First-principles data

Task: estimate the DFT-r2SCAN result for Cs<sub>3</sub>Sn<sub>2</sub>Br<sub>7</sub> (I4/mmm, no. 139).
Answer: net magnetic moment μ 0.00 μ_B/atom

Q: What does DFT-r2SCAN give for YAu<sub>9</sub> (C2/m, no. 12)?
A: The net magnetic moment μ is 0.00 μ_B/atom.